Computed values

r²SCAN run on Cs2CdS2 in Ibam, +1.6% biaxial strain in the (010) plane, other dimensions held finished: lowest Γ-point phonon frequency excluding acoustic modes (imaginary reported as negative) = 37.75 1/cm, one-third of the trace of the high-frequency dielectric tensor = 3.710, polarization-averaged long-wavelength refractive index = 1.926
r²SCAN run on Mg2SbN in R-3m, on the lattice of Mg2BiN finished: lowest Γ-point phonon frequency excluding acoustic modes (imaginary reported as negative) = 42.43 1/cm
MACE-MPA-0 (machine-learned potential) run on In2 Pd1 Pt1 in Fm-3m, No. 225, on the lattice of PdNiIn2 finished: lowest Γ-point phonon frequency excluding acoustic modes (imaginary reported as negative) = 95.91 1/cm
r²SCAN run on C1 Ga1 W2 in R3m, No. 160, +2.4% biaxial strain in the (0001) plane, other dimensions held finished: lowest Γ-point phonon frequency excluding acoustic modes (imaginary reported as negative) = 97.30 1/cm